Compound  Symmetry  Case  Theory  DOS within ~0.4 eV of EF [states/eV per atom]
Hf3C2N  C2/m  -  GGA-PBE  0.187
Nb3HfO8  Immm  F substituting for O (site 3 of 5), 1 in 16  r²SCAN  0.271